| Compound | Space group | System | Theory | CBM depth below vacuum [eV] |
|---|---|---|---|---|
| La4Ti3O12(0001) surface | R-3, #148 | outermost layer La, subsurface 3 O, from the bulk band edges | HSE06 | 1.61 |